Computed values

PbGeTeO6 in No. 149 by r2SCAN+rVV10 -> theoretical energy band gap 2.66 eV
lanthanum aluminum carbide LaAl3C3 in No. 160 by DFT (r2SCAN) -> density 4.48 g cm⁻³, cohesive energy of the solid 5.61 eV/atom
barium strontium iron oxide BaSrFe2O6 in No. 123, V_{O}^0 defect, in the oxygen-rich limit by r2SCAN+U -> formation enthalpy 0.48 eV
PrZr2F11 in Ibam by hybrid DFT (HSE06) (remark: 4f levels left out) -> theoretical min. direct gap 8.33 eV